{"formula": "U3Co2Ni4", "sg": "P-1", "case": "(001) surface", "xc": "r²SCAN", "hydrogen adsorption energy calculated with the r²SCAN functional [eV]": -0.77, "CO adsorption energy using the regularized-restored SCAN (r²SCAN) functional [eV]": -2.232, "atomic hydrogen adsorption energy minus CO adsorption energy from the r²SCAN meta-GGA [eV]": 1.46}
{"formula": "La2Ni4GeP3", "sg": "P4mm", "case": "(1 0 3) slab", "xc": "r²SCAN", "hydrogen adsorption energy calculated with the r²SCAN functional [eV]": -0.12, "sulfur adsorption energy calculated with the r²SCAN functional [eV]": -1.914, "difference in adsorption energies (H minus S) at the r²SCAN level [eV]": 1.80}